{"compound": "Zn2Ag4Ba3", "space_group": "#12", "method": "DFT (r2SCAN)", "interband ε2 (3 eV)": 3.3, "interband ε2 (5 eV)": 3.3}